Calculated properties

Task: estimate the PBE result for Pt3Al2 (C2/m).
Answer: mass per unit volume 14.30 g/cm³, energy above the lowest-energy combination of other phases 25 meV atom⁻¹, crystal binding energy relative to isolated atoms 5.60 eV atom⁻¹ and electronic density of states at the Fermi level N(EF) 0.28 per eV per atom

Task: estimate the PBE result for HfSe2 (P6322) (no spin).
Answer: mass per unit volume 6.60 g/cm³ and crystal binding energy relative to isolated atoms 5.01 eV atom⁻¹
Experiment gives HfSe2 (P-3m1) a density of 7.46 g/cm³.

Q: What does r²SCAN give for Cr2RhS4 (Fd-3m)?
A: The mass per unit volume is 4.53 g/cm³, the energy above the lowest-energy combination of other phases is 131 meV atom⁻¹, the crystal binding energy relative to isolated atoms is 4.24 eV atom⁻¹ and the electronic density of states at the Fermi level N(EF) is 0.34 per eV per atom.

Task: estimate the r2SCAN+U result for K2Ag4Cr3O12 (C2/m).
Answer: mass per unit volume 4.58 g/cm³ and energy above the lowest-energy combination of other phases 15 meV atom⁻¹

Task: estimate the r²SCAN result for YBC4 (I41/amd).
Answer: mass per unit volume 4.09 g/cm³, energy above the lowest-energy combination of other phases 312 meV atom⁻¹, crystal binding energy relative to isolated atoms 6.81 eV atom⁻¹ and electronic density of states at the Fermi level N(EF) 0.22 per eV per atom

Task: estimate the r2SCAN+U result for RbBiFe2O5 (P4/mmm).
Answer: mass per unit volume 6.76 g/cm³

Q: What does r2SCAN+U+rVV10 give for Sr2Mn2O5 (Pbam)?
A: The mass per unit volume is 5.42 g/cm³ and the energy above the lowest-energy combination of other phases is -24 meV atom⁻¹.

Task: estimate the r²SCAN result for PtBe2 (P6_222).
Answer: mass per unit volume 11.31 g/cm³, crystal binding energy relative to isolated atoms 5.06 eV atom⁻¹ and electronic density of states at the Fermi level N(EF) 0.18 per eV per atom

Q: What does r2SCAN+rVV10 give for Sn2SeBr2 (R-3m)?
A: The mass per unit volume is 5.11 g/cm³, the energy above the lowest-energy combination of other phases is 63 meV atom⁻¹ and the crystal binding energy relative to isolated atoms is 3.15 eV atom⁻¹.

Q: What does r²SCAN give for Cs3BiF6 (P2_1/c)?
A: The mass per unit volume is 4.83 g/cm³, the energy above the lowest-energy combination of other phases is 7 meV atom⁻¹ and the crystal binding energy relative to isolated atoms is 3.79 eV atom⁻¹.

Q: What does r²SCAN give for CdZn9 (P-6m2)?
A: The mass per unit volume is 7.70 g/cm³, the energy above the lowest-energy combination of other phases is 40 meV atom⁻¹, the crystal binding energy relative to isolated atoms is 1.39 eV atom⁻¹ and the electronic density of states at the Fermi level N(EF) is 0.24 per eV per atom.

Q: What does r²SCAN give for Ba2Ca2Fe4O9 (I4/mmm)?
A: The mass per unit volume is 5.33 g/cm³ and the crystal binding energy relative to isolated atoms is 5.40 eV atom⁻¹.

Q: What does r²SCAN give for La2IrSi3 (P6/mmm)?
A: The mass per unit volume is 7.05 g/cm³, the energy above the lowest-energy combination of other phases is -48 meV atom⁻¹, the crystal binding energy relative to isolated atoms is 5.82 eV atom⁻¹ and the electronic density of states at the Fermi level N(EF) is 0.33 per eV per atom.

Q: What does r²SCAN give for Ti2CN (I4_1/amd) (NM calculation)?
A: The mass per unit volume is 5.16 g/cm³, the crystal binding energy relative to isolated atoms is 6.95 eV atom⁻¹ and the electronic density of states at the Fermi level N(EF) is 0.31 per eV per atom.

Task: estimate the PBE result for MoP2 (Cmc2_1).
Answer: mass per unit volume 5.90 g/cm³, energy above the lowest-energy combination of other phases -42 meV atom⁻¹, crystal binding energy relative to isolated atoms 4.97 eV atom⁻¹ and electronic density of states at the Fermi level N(EF) 0.18 per eV per atom

Task: estimate the r²SCAN result for Cu2GaAlS4 (P-42c).
Answer: mass per unit volume 3.96 g/cm³, energy above the lowest-energy combination of other phases 7 meV atom⁻¹ and crystal binding energy relative to isolated atoms 4.09 eV atom⁻¹